crystal	case	method	remark	shortest bond from adsorbate C to surface Ru [Å]	shortest bond from adsorbate I to surface Ru [Å]	C-H bond length within the adsorbate [Å]	C-C bond length within the adsorbate [Å]	C-I bond length within the adsorbate [Å]
CH₃CHI* on CH₂CHCH₂-precovered Ru(0001), 2.9 CH₂CHCH₂ nm⁻²	in-plane cell area 1.02 nm²	rev-vdW-DF2	an adsorbed state may be short-lived	2.10	2.73	1.10	1.52	2.32